Computed values

With r2SCAN-L, we obtain for AgCdInSe3 in Cm an average ¹¹³Cd isotropic shielding of 3178 ppm and a range of ¹¹³Cd NMR shieldings across sites of 0 ppm.